{"formula": "Sc4TiO8", "sg": "C2/m", "case": "+1.5% biaxial strain in the (010) plane, other dimensions held", "xc": "PBEsol", "total energy per atom referenced to zero strain [meV atom⁻¹]": 4.878, "direction-averaged in-plane stress σ_ip (positive for tension) [GPa]": 4.208}
{"formula": "Si7C", "sg": "Pmm2", "case": "-1.6% uniaxial strain along [100]", "xc": "WC", "total energy per atom referenced to zero strain [meV atom⁻¹]": 2.180, "axial stress under uniaxial loading (tensile positive) [GPa]": -2.305}